DFT results

- amorphous 2:1:2 indium-gallium-zinc oxide, Ga atom (bonded to 4 O; 3.10 Å from the defect) at interstitial H (charge -1; as H on metal; nearest metals Zn at 1.7 Å, Ga at 2.0 Å, Zn at 2.0 Å, Ga at 3.1 Å and Zn at 3.2 Å): DFT (r2SCAN) (remark: not checked against measurements; a learned potential made the glass; usually not the lowest form at this charge; without the cell's charged background, about 0.2 eV higher per unit of positive charge; with the core hole its sign may differ) initial-state gallium 1s core-electron binding energy minus its mean value in the film without defects -0.12 eV, initial-state chemical shift of the Ga 1s XPS binding energy from the same atom's defect-free value -0.02 eV
- antiferroelectric PbZrO₃, Nb_Pb center, on the 4h site with 8 O neighbours at a mean 2.73 Å: DFT (r2SCAN) (remark: the spin is unsure) N_unpaired (q = +3) 0.0, N_unpaired (q = +1) 2, N_unpaired (q = -5) 0.0, local magnetic moment on the Nb atom in charge state +1, within its PAW sphere 1.39 μ_B
- vacancy-compensated Ga-doped Pca2₁ Hf₀.₇₅Zr₀.₂₅O₂, Ga on 12.5% of cation sites and vacancies on 3.12% of O sites, stress-free, one quasi-random Hf21Zr7Ga4O62 cell, lowest unconstrained path found for polarization reversal in 32 formula units: DFT (LDA) (remark: not checked against measurements) polarization switching barrier 49.4 meV per formula unit
- process e⁻ + MgH(NiPr₂) → MgH + NiPr₂⁻ (dissociative attachment, gas phase): ωB97M-V//ωB97X-D3(BJ) (remark: not checked against measurements) Eth (thermochemical, 0 K) 2.41 eV
- Ta substituting for Si at the (112)[1-10] symmetric tilt grain boundary in C11b MoSi2, 1.22 solute atoms per nm²: RPBE (remark: not checked against measurements) most-stable-site segregation energy, bulk MoSi₂ same-site reference, negative when bound -2.09 eV
- dissociation of adsorbed SiF₄ into SiF₃* and F* on the Ru/Si-terminated (110) surface of CsCl-type RuSi at a Cl precoverage of 3.1 nm⁻², 0.97 nm² cell: optB88-vdW//rev-vdW-DF2 (remark: the same calculation in rev-vdW-DF2 missed its lab check on clean surfaces' barriers; DFT didn't follow the whole path) intrinsic activation energy of the surface step, from the adsorbed reactant 0.87 eV, ETS − E(separately adsorbed products) 1.33 eV, transition-state energy relative to the gas-phase reactant 0.52 eV
- amorphous 2:1:3 indium-gallium-zinc oxide, O atom (bonded to 4 Zn; 2.94 Å from the defect) at interstitial H (charge -1; as H on metal; nearest metals Zn at 1.7 Å, Zn at 1.9 Å, Zn at 2.5 Å, Zn at 2.8 Å and Zn at 3.1 Å): DFT (r2SCAN) (remark: such values missed their lab check; a learned potential made the glass; usually not the lowest form at this charge; includes a lasting rearrangement of the glass) electric quadrupole coupling constant C_Q of the O-17 nucleus -1.64 MHz, EFG asymmetry parameter η 0.66
- amorphous ternary oxide containing indium and gallium in a mole ratio of 3 to 1, O atom (neighbours In at 2.17 Å (which has 5 O), In at 2.19 Å (5 O), In at 2.26 Å (4 O), In at 2.32 Å (5 O); 2.41 Å from the defect) at an O vacancy (charge 0; the missing O was bonded to 3 In; nearest metals In at 1.6 Å, In at 1.8 Å, In at 2.3 Å, Ga at 3.6 Å and In at 3.8 Å): HSE06 on r2SCAN geometries (remark: such values missed their lab check; a learned potential made the glass) electric quadrupole coupling constant C_Q of the O-17 nucleus -3.78 MHz, EFG asymmetry parameter η 0.33
- amorphous InGaZnO₄ generated with a cooling rate of 3 K/ps, O atom (bonded to 1 In, 1 Ga and 2 Zn; 2.80 Å from the defect) at interstitial H (charge +1; as a hydroxyl; nearest metals Ga at 2.3 Å, Ga at 2.6 Å, In at 2.8 Å, Zn at 2.9 Å and In at 3.0 Å): DFT (r2SCAN) (remark: such values missed their lab check; a learned potential made the glass; includes a lasting rearrangement of the glass) electric quadrupole coupling constant C_Q of the O-17 nucleus 3.14 MHz, EFG asymmetry parameter η 0.60
- alpha-GaN, Be_Ga–Ca_Ga complex, in its lowest form at each charge: hybrid DFT (HSE06) (remark: the pair may not be bound; its two charges lie on unlike sites or axes; not checked against measurements) (-/2-) defect level above the top of the valence band 1.44 eV, pressure coefficient of ε(-1/-2) − EV 8 meV/GPa, shift per unit pressure of the (-1/-2) trap depth measured from the conduction band edge, EC − ET 30 meV/GPa
- α-cristobalite SiO₂(101) slab bearing 4.9 single silanols (≡Si-OH) per square nanometer of surface, loss peak (mostly the symmetric C-H stretch of CH3 bonded to Si) in the infrared difference spectrum (after less before, reacting groups only, field normal to the surface, 20 cm-1 line width) of the step O-SiMe3* + SiH2Cl2 → O-SiH2Cl* + SiMe3Cl (earlier: SiMe3(NMe2) binds at O-H and loses NMe2 as HNMe2), 1.6 nm² cell: r2SCAN+rVV10 (remark: not checked against measurements; the product may have lower forms) infrared (IR) absorption intensity lost per simulation cell, as for one line of the same height 2.1 km/mol
- 5-atom manganese cluster supported on clean CoSi₂(111) with Si-Co-Si trilayer termination, unreacted with the surface: r2SCAN+rVV10 (remark: this method missed its lab check; the heaped form may be barely stable, or a saddle; the flat form isn't level) flat-lying to heaped or upright conversion energy 2.26 eV
- amorphous In-Ga-Zn oxide (In:Ga:Zn = 10:1:1), O atom (bonded to 4 In; 3.85 Å from the defect) at interstitial H (charge +1; as a hydroxyl; nearest metals In at 2.6 Å, In at 2.6 Å, Zn at 2.7 Å, In at 2.8 Å and In at 3.3 Å): DFT (r2SCAN) (remark: not checked against measurements; a learned potential made the glass; without the cell's charged background, about 0.2 eV higher per unit of positive charge; with the core hole its sign may differ) initial-state oxygen 1s core-electron binding energy minus its mean value in the film without defects -0.07 eV, initial-state chemical shift of the O 1s XPS binding energy from the same atom's defect-free value 0.26 eV
- MgZn₃Se₄ (P4̄3m), Wᵢ center, an ordered alloy, in the growth that favours it most, with chemical potentials relative to the elements of 0 eV for W: r2SCAN with HSE06 band edges (remark: a lower state may be missing; the defect may not keep this charge in a larger cell; not checked against measurements) formation energy E_f of the defect with charge -2 for a Fermi level at the top of the valence band 11.73 eV
- alpha-quartz GeO2 (P3121), Al on Ge's site next to F on O's site, charge +1, spin 1/2, about C1 symmetry, nucleus: Ge with 4 O at 1.72 to 1.84 Å, 1.84 Å from the atom with the most spin: DD-PBE0 on HSE06 geometries (remark: HSE06, which gave the structure, may spread the hole too far; the isotropic part lacks core polarization) ⁷³Ge Fermi contact hyperfine interaction 12.0 MHz, ⁷³Ge axial hyperfine parameter b (defined by A∥ = a + 2b) 0.42 MHz
- hydroxylated rutile SnO2(110), with 4.7 terminal OH and 4.7 bridging OH per nm², reaction O-H* + O-Sn(tBu)(NMe2)2* → (O)2Sn(tBu)(NMe2)* + HNMe2 (later ligand exchange; following O-H* + Sn(tBu)(NMe2)3 → O-Sn(tBu)(NMe2)2* + HNMe2; the grafted Sn is bonded to one O of the surface), 1.29 nm² cell: RPBE//r2SCAN+rVV10 (remark: not checked against measurements; sensitive to the slab's thickness) reaction energy including product desorption -0.54 eV, reaction energy to separated products at the most favourable site found -0.66 eV, reaction energy to the adsorbed products, before desorption -0.35 eV, ΔE_des of the gaseous product -0.19 eV
- Ga on Hf's site near the interface of amorphous HfO2 on amorphous In3GaZn2O8, 2.0 Å into the amorphous HfO2 from interface 2, at a site bonded to 7 O: hybrid DFT (HSE06) (remark: one site in one model; a metastable level; this method missed its lab check) ε_vert(0→-1) − E_VBM(a-In₃GaZn₂O₈) 2.46 eV, energy gained by relaxing the defect in charge state -1 from the geometry of charge state 0 1.63 eV, ΔQ (0/-1) 5.9 amu^½ Å
- hydroxylated m-ZrO₂(1̄11) slab with 4.5 bridge-bonded OH per nm² of surface, surface O atom (bonded to H and Zr; accepting an H bond from O; 0.4 Å above the adsorbate-free surface's top heavy atom) beside intact adsorbed MeSO3H, coverage 0.75 per nm²: HSE06 ΔSCF on r2SCAN+rVV10 geometries (remark: its lab check passed, but had no case like this; at best metastable, as a reacted form is lower; a bond of the surface opens) O 1s binding energy (referenced to the vacuum level of the adsorbate-free surface, calibrated to one measured line) 535.34 eV, O 1s binding energy shift relative to the substrate peak 0.70 eV
- amorphous ternary oxide containing indium and zinc in a mole ratio of 5 to 1, In atom (bonded to 5 O and 1 H; to 6 O without the defect; 2.20 Å from the defect) at an O vacancy holding one H (charge +1; as H on metal; the missing O was bonded to 3 In; nearest metals In at 2.0 Å, In at 2.3 Å, In at 2.3 Å, Zn at 3.0 Å and In at 3.4 Å): LAK on r2SCAN geometries (remark: such values missed their lab check, which had only other elements; a learned potential made the glass) C_Q(¹¹⁵In) -328 MHz
- Ru(0001), with a quarter layer of O in hcp hollows (2×2), band of the C-H stretch of CH3 bonded to N (mixed with the antisymmetric C-H stretch of CH3 bonded to N; the 2nd highest in wavenumber of 4 such; 2 modes per cell) at the reacting site after the step Hf(NMe2)4 → Hf(NMe2)3* + NMe2*, 1.0 nm² cell: rev-vdW-DF2 (remark: such values missed their lab check in r2SCAN+rVV10; the product may have lower forms) intensity-weighted ⟨ν̃_harm⟩ 2865 cm^-1
- amorphous 3:2:1 indium-gallium-zinc oxide, O atom (bonded to 1 In and 2 Ga; 3.45 Å from the defect) at an O vacancy (charge +2; the missing O was bonded to 3 In and 1 Ga; nearest metals In at 2.3 Å, In at 2.4 Å, Ga at 2.4 Å, In at 2.5 Å and Ga at 3.7 Å): DFT (r2SCAN) (remark: not checked against measurements; a learned potential made the glass; without the cell's charged background, about 0.2 eV higher per unit of positive charge; with the core hole its sign may differ) initial-state oxygen 1s core-electron binding energy minus its mean value in the film without defects -1.07 eV, initial-state chemical shift of the O 1s XPS binding energy from the same atom's defect-free value -0.48 eV
- reaction WCl₅(g) + 5/2 HCHO(g) → W(s) + 5/2 CO(g) + 5 HCl(g), per W atom deposited: ωB97M(2) with measured sublimation enthalpies (remark: the same calculation in ωB97M-V missed its lab check) ΔHr at 298 K 0.24 eV
- amorphous La2Si2O7, one Ar atom, at one cell's bottleneck, in a ring of 4 La, 1 Si and 5 O atoms, centred 1.68 Å from the nearest atom of the undisturbed glass, closest contact Ar to O 2.60 Å: rev-vdW-DF2 on r2SCAN+rVV10 geometries (remark: not checked against measurements; a learned potential made the glass; bonds of the glass change; one of the path's saddles is unconfirmed, so the barrier may be too low) activation energy for permeation, from the gas phase to the top of the easiest path through the glass 2.55 eV, diffusion energy barrier ΔE_diff (top of the easiest pathway through the glass, with the lowest-energy site as zero) 1.87 eV
- β-Si₃N₄(0001) terminated with 6.0 OH and 6.0 NH groups per nm², reaction O-H* + InMe3 → O-InMe2* + CH4 (first ligand exchange), 1.50 nm² cell: r2SCAN+rVV10 (remark: this method missed its lab check on barriers) Ea (from the adsorbed state) 0.60 eV, energy of the transition state with respect to the infinitely separated reactants -0.21 eV, reverse activation barrier Ea,r with respect to the adsorbed products 1.54 eV, maximum rise in energy from any state to a later one on the full reaction and desorption profile 0.60 eV